Task: estimate the DFT-PBEsol result for Ge4Hf2NbTa in Pmmm (+1.2% biaxial strain in the (001) plane).
Answer: first-shell Ge bond distance (max.) 3.118 Å and strain component in the direction normal to (001) -1.177 %

Q: What does DFT (r2SCAN) give for GeNiRuSi in Pmn21 (-1% uniaxial strain along [100])?
A: The first-shell Ge bond distance (max.) is 2.707 Å and the average strain perpendicular to the loading direction is 0.258 %.

Task: estimate the DFT (r2SCAN) result for ordered Ge0.75Si0.25O2 in P2 (+1% biaxial strain in the (001) plane).
Answer: first-shell Ge bond distance (max.) 1.984 Å and strain component in the direction normal to (001) -0.618 %

Task: estimate the DFT-PBEsol result for ordered PtGe0.25Si0.75 in Pm (-2.4% uniaxial strain along [100]).
Answer: first-shell Ge bond distance (max.) 2.893 Å and average strain perpendicular to the loading direction 0.822 %

Q: What does DFT-PBEsol give for Ca2Ge4HfMg2Sc in Amm2?
A: The first-shell Ge bond distance (max.) is 3.030 Å.

Task: estimate the DFT-PBEsol result for GeSi2O6 in C222.
Answer: first-shell Ge bond distance (max.) 1.730 Å

Q: What does DFT-PBEsol give for ordered Ge0.875Si0.125 in C2/m (-0.5% biaxial strain in the (001) plane)?
A: The first-shell Ge bond distance (max.) is 2.462 Å and the strain component in the direction normal to (001) is 0.252 %.

Task: estimate the DFT (r2SCAN) result for Ge3Si3N8 in Pm (-0.8% biaxial strain in the (001) plane).
Answer: first-shell Ge bond distance (max.) 1.849 Å and strain component in the direction normal to (001) 0.600 %

Task: estimate the DFT-PBEsol result for Ge2SiN4 in Cc (+1.5% biaxial strain in the (100) plane).
Answer: first-shell Ge bond distance (max.) 1.880 Å and strain component in the direction normal to (100) -1.102 %

Task: estimate the DFT-PBE result for GeSi3 in C2/m (-0.75% uniaxial strain along [100]).
Answer: first-shell Ge bond distance (max.) 2.449 Å and average strain perpendicular to the loading direction 0.132 %

Task: estimate the DFT (r2SCAN) result for GeNV3 in Cmcm (at 10 GPa).
Answer: first-shell Ge bond distance (max.) 2.523 Å and relative volume variation -4.321 %

Q: What does DFT-PBEsol give for TiNbSiGe in Pmmm?
A: The first-shell Ge bond distance (max.) is 3.008 Å.

Task: estimate the DFT-PBE result for SnSi3Ge4 in Amm2 (-3% biaxial strain in the (010) plane).
Answer: first-shell Ge bond distance (max.) 2.594 Å and strain component in the direction normal to (010) 1.707 %

Q: What does PBE+D3(BJ) give for HfZrGe2O8 in Pmm2 (at 4 GPa)?
A: The first-shell Ge bond distance (max.) is 1.925 Å and the relative volume variation is -2.544 %.

Q: What does DFT-PBEsol give for ordered Si0.5Ge0.5 in Cm (-1.2% uniaxial strain along [010])?
A: The first-shell Ge bond distance (max.) is 2.457 Å and the average strain perpendicular to the loading direction is 0.250 %.

Task: estimate the DFT-PBEsol result for GeS in R3m (+2% uniaxial strain along [0001]) (remark: doubtful).
Answer: first-shell Ge bond distance (max.) 2.866 Å

Q: What does DFT-PBEsol give for ordered Ge0.25Si0.75O2 in C2/m (-0.5% biaxial strain in the (100) plane)?
A: The first-shell Ge bond distance (max.) is 1.897 Å and the strain component in the direction normal to (100) is 0.514 %.

Task: estimate the DFT-PBE result for Ge2NbSi2Ti3 in Pmmm (-0.75% uniaxial strain along [001]).
Answer: first-shell Ge bond distance (max.) 2.971 Å and average strain perpendicular to the loading direction 0.318 %

Task: estimate the DFT-PBE result for Ni2SiGe in Pmc21.
Answer: first-shell Ge bond distance (max.) 2.451 Å

Task: estimate the DFT (r2SCAN) result for Br6CsGe2K in Pm (-2% uniaxial strain along [100]).
Answer: first-shell Ge bond distance (max.) 2.500 Å and average strain perpendicular to the loading direction 0.682 %

Q: What does DFT-PBEsol give for CoGeNiSi in Pmmm (at 6 GPa)?
A: The first-shell Ge bond distance (max.) is 2.439 Å and the relative volume variation is -2.837 %.

Task: estimate the rev-vdW-DF2 result for FGe2N in Aem2 (at 3 GPa).
Answer: first-shell Ge bond distance (max.) 2.048 Å and relative volume variation -4.706 %

Q: What does DFT (r2SCAN) give for Ge2NbTi in Cmmm (-1.5% biaxial strain in the (001) plane)?
A: The first-shell Ge bond distance (max.) is 3.060 Å and the strain component in the direction normal to (001) is 1.430 %.

Q: What does DFT-PBE give for C4Ge2HfSi5 in Pmm2 (+0.8% biaxial strain in the (100) plane)?
A: The first-shell Ge bond distance (max.) is 2.421 Å and the strain component in the direction normal to (100) is -0.477 %.

Task: estimate the rev-vdW-DF2 result for ordered GeS0.25Se0.75 in Pm (+1% biaxial strain in the (001) plane).
Answer: first-shell Ge bond distance (max.) 2.610 Å and strain component in the direction normal to (001) -0.413 %

Task: estimate the DFT-PBE result for Ge2MnMo in P21 (-2% biaxial strain in the (001) plane).
Answer: first-shell Ge bond distance (max.) 3.122 Å and strain component in the direction normal to (001) 1.438 %

Q: What does DFT (r2SCAN) give for ordered PtGe0.375Si0.625 in Pm (+2% uniaxial strain along [100])?
A: The first-shell Ge bond distance (max.) is 2.962 Å and the average strain perpendicular to the loading direction is -0.698 %.

Task: estimate the DFT-PBEsol result for TiGeSi in Fdd2 (-1.6% biaxial strain in the (001) plane).
Answer: first-shell Ge bond distance (max.) 2.811 Å and strain component in the direction normal to (001) 0.382 %

Task: estimate the DFT-PBE result for wurtzite-derived GeMgN2 (-2.25% biaxial strain in the (001) plane).
Answer: first-shell Ge bond distance (max.) 1.881 Å and strain component in the direction normal to (001) 1.313 %

Task: estimate the DFT (LDA) result for GeSi5 in C2/m (-4.5% uniaxial strain along [010]).
Answer: first-shell Ge bond distance (max.) 2.385 Å and average strain perpendicular to the loading direction 0.921 %

Task: estimate the DFT (r2SCAN) result for Cd2GeLi4S8Sn in Pm (at 0.5 GPa).
Answer: first-shell Ge bond distance (max.) 2.228 Å and relative volume variation -1.183 %

Q: What does DFT-PBE give for GeNi6Pt2Si7 in Pm (-3% biaxial strain in the (001) plane)?
A: The first-shell Ge bond distance (max.) is 2.769 Å and the strain component in the direction normal to (001) is 3.357 %.